Calculated properties

GeYSbSe₄, ultrathin sheet / DFT-PBE / electron affinity: 4.6 eV
Al2SeS, sheet, +6% biaxial strain in its plane / r²SCAN+D4 / electron affinity: 4.0 eV